Compound; Symmetry; Method; Mixing energy relative to Cd2HgO3 and Zn2HgO3 in the R-3m structure [meV atom⁻¹]
Zn3CdHg2O6; Cm; HSE06 hybrid DFT; 20.20